Calculated properties

DFT-PBEsol gives orthorhombic TiTaNi2Al4 (space group Pmm2) an E_form of -0.31 eV per atom.